Compound, Space group, Method, Result
monoclinic NiAu5In4, "C2/m, no. 12", r2SCAN, first-neighbor distance r(Ni–In) 2.65 Å; first-neighbor distance r(Ni–Au) 2.71 Å; Au–Au nearest-neighbor distance 2.72 Å
monoclinic C5H10ErNO8, "P21, no. 4", r²SCAN+rVV10, 11 component of the elastic stiffness tensor in Voigt notation 92.6 GPa; 12 component of the elastic stiffness tensor in Voigt notation 28.4 GPa; 13 component of the elastic stiffness tensor in Voigt notation 33.5 GPa; 22 component of the elastic stiffness tensor in Voigt notation 53.7 GPa; 23 component of the elastic stiffness tensor in Voigt notation 36.8 GPa; 33 component of the elastic stiffness tensor in Voigt notation 54.7 GPa
Ba2BiUSe6, P21/c, r²SCAN+rVV10, number of electrons in occupied 5f states per U atom 2.9; occupied U 5f band centre relative to the VBM -0.83 eV; number of electrons in occupied 4p states per Se atom 4.7; occupied Se 4p band centre relative to the VBM -1.75 eV
monoclinic AgSiTeO6, "C2/c, no. 15", HSE06, computed minimum direct energy gap 2.18 eV; computed electronic band gap Eg with SOC included 2.10 eV
monoclinic Lu3BiO3, "C2/m, no. 12", r²SCAN shifted to the HSE06 gap, computed absorption onset energy minus bandgap 0.47 eV; threshold energy for direct absorption of 10 per micrometer 1.49 eV; direct absorption coefficient at 589 nm 11 per μm; η_max of an ideal 0.5 μm thick solar cell (direct transitions only) 10.2 %
tetragonal Sc2FeSnC, "P4/mmm, no. 123", r2SCAN, volume per atom 16.5 A^3/atom
tetragonal potassium ozonide, "I4/mcm, no. 140", r2SCAN, rate of change of the band gap with pressure -12.3 meV/GPa; computed V(dE_g/dV) 0.27 eV; computed volume deformation potential of the minimum direct band gap 0.24 eV; fractional change in magnetic moment per fractional change in volume 0.05; bulk modulus under hydrostatic loading 22.3 GPa
monoclinic Rb4ThMo4O16, "C2/c, no. 15", r2SCAN, me* along b 7.1 m₀; conduction-band effective mass along c 17 m₀